Simulation summary

AlPSe$_2$S$_2$ [P1]
functional: r²SCAN+rVV10
nearest neighbours (P–S): 2.06 Å
nearest neighbours (P–Se): 2.21 Å
nearest neighbours (Al–S): 2.28 Å

Na$_2$MgPb [P6$_3$/mmc]
functional: r²SCAN
nearest neighbours (Mg–Pb): 2.94 Å
nearest neighbours (Na–Pb): 3.35 Å

GdRuO4 [P-1]
functional: r²SCAN
gap slope with pressure: -3.3 meV/GPa
theoretical gap slope with log volume: 0.53 eV
theoretical least direct gap slope with log volume: 0.40 eV
log moment slope with log volume: 0.05
hydrostatic bulk modulus: 160 GPa

LaCo$_2$AsN [Cmcm]
functional: r²SCAN
largest spin moment within a sphere: 1.43 μB
mean spin splitting in the top 1 eV of filled states: 0.046 eV
mean spin splitting in the bottom 1 eV of empty states: 0.058 eV